First-principles data

| Formula | System | Theory | Remark | Adsorption energy of the intact molecule, negative when bound [eV] |
|---|---|---|---|---|
| amorphous Si3N4, surface groups: 4.3 NH2/nm² + 4.3 NH/nm² | (tert-butyl)(dimethylamino)dimethylsilane adsorbed, surface cell area 1.16 nm² | r2SCAN+rVV10 | not checked against measurements; one patch of a glass that a learned potential made; the slab has a lower form | -0.72 |